amorphous InGaZnO4 of low density (5.53 g/cm³), H atom (neighbours In at 1.81 Å (which has 4 O), In at 2.08 Å (4 O); nearest O at 2.61 and 2.72 Å) at an O vacancy holding one H (charge +1; as H on metal; the missing O was bonded to 2 In and 1 Zn; nearest metals In at 1.9 Å, In at 2.0 Å, In at 3.2 Å, Zn at 3.4 Å and In at 3.4 Å) by r²SCAN (remark: such values missed their lab check, which had only other elements; a learned potential made the glass; includes a lasting rearrangement of the glass) => quadrupolar coupling C_Q(²H) 0.060 MHz, η (EFG) 0.18